Simulation summary

MnPt4PdAs [P4/mmm], Cr substituting for Mn, 1 in 4 / MACE-MPA-0 (machine-learned potential) / substitution energy: 0.78 eV